Formula; Space group; Method; Result
AgSbP₂S₆; P1̄; r2SCAN+rVV10; "main component Vzz of the EFG tensor at Ag -6.88 ×10²¹ V/m²; quadrupole asymmetry parameter for silver 0.89; main component Vzz of the EFG tensor at Sb -8.79 ×10²¹ V/m²; quadrupole asymmetry parameter for antimony 0.24; Sb quadrupolar coupling constant CQ (absolute value) 115 MHz; max. NQR freq. (Sb) 34.2 MHz"
Ca₄Mn₄O₁₁; P2₁; r2SCAN+U; "electron DOS effective mass 1.4 mₑ; Nc at room temperature 4.1e+19 per cm³; gap to the next-higher conduction band in the same spin channel 0.06 eV; effective hole mass 16 mₑ; valence band DOS mass 13 mₑ; VB effective density of states at room temperature 1.2e+21 per cm³"
Zr₂TiAuN; P4/mmm; r2SCAN meta-GGA; Ti spin moment magnitude (with SOC) 0.48 Bohr magnetons
IrAg₂Zn₅; I4/mmm; r2SCAN meta-GGA; "n(Ir 5d) per atom summed over filled states 8.6; occupied Ir 5d band centre relative to EF -2.77 eV; n(Ag 4d) per atom summed over filled states 9.9; occupied Ag 4d band centre relative to EF -5.47 eV; n(Zn 3d) per atom summed over filled states 10; occupied Zn 3d band centre relative to EF -7.82 eV"
Ca2BiMnO6; P21/m; r2SCAN+U; CBM effective mass 1.40 mₑ
BaRhPdBi₂; P2₁/m; r2SCAN+rVV10; "average volume of barium atoms by Bader partitioning 26.2 Å^3; average volume of rhodium atoms by Bader partitioning 23.3 Å^3; average volume of palladium atoms by Bader partitioning 22.4 Å^3; average volume of bismuth atoms by Bader partitioning 27.2 Å^3"
In₃Sn₂GeTe₆; C2/m; r2SCAN+rVV10; "unscreened plasma frequency 4.41 eV; root-mean-square Fermi velocity 7.33 ×10⁵ m/s; resistivity–mean free path product (ρλ) 19.7 ×10⁻¹⁶ Ω m²; minimum unscreened plasma frequency 4.27 eV; max. plasma freq. 4.62 eV; figure of merit ρλ along the optimal transport axis 18.0 ×10⁻¹⁶ Ω m²"
AgCoF3; R-3c; r2SCAN+U; average spin moment per Co atom including induced moments 3 Bohr magnetons
YNi₅P₃; Cmcm; r2SCAN meta-GGA; E_form -0.8 eV atom⁻¹
RbZnSbBr6; P312; r2SCAN+rVV10; "main component Vzz of the EFG tensor at Rb -2.09 ×10²¹ V/m²; quadrupole asymmetry parameter for rubidium 0.00; Rb quadrupolar coupling constant CQ (absolute value) 6.75 MHz; max. NQR freq. (Rb) 3.37 MHz; main component Vzz of the EFG tensor at Zn -0.30 ×10²¹ V/m²; quadrupole asymmetry parameter for zinc 0.00"
La₂Ag; I4/mcm; r2SCAN meta-GGA; "volume-normalised absorption cross-section of a small spherical particle in water over 400–700 nm 22 μm²/μm³; volume-normalised absorption cross-section of a small spherical particle in water over 700–1350 nm 3.5 μm²/μm³"
La₃Ru₄Sn₁₃; Pm3̄n; r2SCAN meta-GGA; "Ru quadrupolar coupling constant CQ (absolute value) 28.9 MHz; max. NQR freq. (Ru) 8.66 MHz"